r²SCAN+U run on BaCaTi2O5 (P4/mmm, no. 123) finished: enthalpy of formation = -3.17 eV/atom
DFT (r2SCAN) run on Co7Ge (Cmmm, no. 65) finished: enthalpy of formation = 0.00 eV/atom
r²SCAN+rVV10 run on Tl2Hg3Ge2Te8 (C2, no. 5) finished: enthalpy of formation = -0.15 eV/atom
DFT (PBE) run on Cs2TlMoF6 (Fm-3m, no. 225) finished: enthalpy of formation = -2.42 eV/atom
DFT (r2SCAN) run on HfTi2Nb4P (Cmcm), no spin finished: enthalpy of formation = -0.44 eV/atom
DFT (r2SCAN) run on ZrRuAl (Cmcm) finished: enthalpy of formation = -0.65 eV/atom
DFT (PBE) run on Er2Yb2Mg3 (I4/mmm) finished: enthalpy of formation = -0.05 eV/atom
DFT (r2SCAN) run on Pd4BiSb12 (Im-3, no. 204) finished: enthalpy of formation = -0.17 eV/atom
DFT (PBE) run on ZnNiMnO4 (Imma) finished: enthalpy of formation = -1.36 eV/atom
r²SCAN+rVV10 run on K2PtBr6 (I4/m, no. 87) finished: enthalpy of formation = -1.15 eV/atom [experiment: K2PtBr6 (Fm-3m): formation enthalpy -1040 kJ/mol, or -1.198 eV/atom (single crystal, 298 K)]
DFT (r2SCAN) run on U2BN2 (Cmcm) finished: enthalpy of formation = -1.32 eV/atom
DFT (r2SCAN) run on SrAgSeF (P4/nmm, no. 129) finished: enthalpy of formation = -2.26 eV/atom
r²SCAN+rVV10 run on KMnSb2 (I4/mmm) finished: enthalpy of formation = -0.35 eV/atom
r²SCAN+rVV10 run on FeCl3 (P63/mcm) finished: enthalpy of formation = -1.10 eV/atom [experiment: FeCl3 (molysite, R-3): formation enthalpy -399.5 kJ/mol (298.15 K)]
r²SCAN+D4 run on H2PO2Cl (P1, no. 1) finished: enthalpy of formation = -1.23 eV/atom
DFT (r2SCAN) run on Co2CuGe2 (Pmma) finished: enthalpy of formation = -0.06 eV/atom
r²SCAN+rVV10 run on Sc2CS (P6_3/mmc, no. 194) finished: enthalpy of formation = -1.58 eV/atom
DFT (PBE) run on W2B (I4/mcm) finished: enthalpy of formation = -0.26 eV/atom [experiment: formation enthalpy -65.3 kJ/mol (tetragonal C16 CuAl2-type, 298 K)]
DFT (r2SCAN) run on LiSrSi3 (I4mm, no. 107) finished: enthalpy of formation = -0.21 eV/atom
vdW-DF-cx run on BiAsP2Se6 (P1, no. 1) finished: enthalpy of formation = -0.10 eV/atom
DFT (r2SCAN) run on CsBiIn2O6 (P6_3/m, no. 176) finished: enthalpy of formation = -1.53 eV/atom
r²SCAN+rVV10 run on K2PtTe2 (Immm, no. 71) finished: enthalpy of formation = -0.93 eV/atom
DFT (r2SCAN) run on Ca2MnTcO6 (P2_1/c, no. 14) finished: enthalpy of formation = -2.52 eV/atom
r²SCAN+U run on K2V4O11 (C2/m, no. 12), ISPIN = 1 finished: enthalpy of formation = -2.34 eV/atom
DFT (r2SCAN) run on Tl4Ca3Mn2S7 (P3m1, no. 156) finished: enthalpy of formation = -1.34 eV/atom
r²SCAN+U run on CaFe2F6 (C2/m) finished: enthalpy of formation = -3.06 eV/atom
r²SCAN+rVV10 run on NaLuTe2 (R-3m, no. 166) finished: enthalpy of formation = -1.50 eV/atom
DFT (r2SCAN) run on TiMnRuSb (F-43m) finished: enthalpy of formation = -0.33 eV/atom
DFT (r2SCAN) run on Mg2SbH (R-3m, no. 166) finished: enthalpy of formation = -0.34 eV/atom
DFT (r2SCAN) run on α-PbF2 (Pnma, no. 62) finished: enthalpy of formation = -2.48 eV/atom [experiment: formation enthalpy -677 kJ/mol (orthorhombic)]
DFT (r2SCAN) run on YZr3N4 (P4/mmm, no. 123) finished: enthalpy of formation = -1.92 eV/atom
DFT (r2SCAN) run on Sr3Cr2W2O12 (R3m, no. 160) finished: enthalpy of formation = -2.77 eV/atom